Formula; Case; Functional; Remark; Transition-state energy above the adsorbed reactants [eV]; Transition state energy E_TS referenced to the non-interacting reactants [eV]; Reverse activation energy relative to the adsorbed products [eV]
α-cristobalite SiO2(101) with 4.9 single silanols per nm²; "reaction O-SiH2Me* + NH3 → O-SiHMe(NH2)* + H2 (co-reactant's ligand exchange; following O-H* + SiH3Me → O-SiH2Me* + H2; the grafted Si is bonded to one O of the surface), 1.63 nm² cell"; HSE06-D3(BJ)//r2SCAN+rVV10 with a CCSD(T) cluster correction; "r2SCAN+rVV10 missed its lab check on barriers; a higher saddle may lie on the way"; 1.57; 0.90; 1.81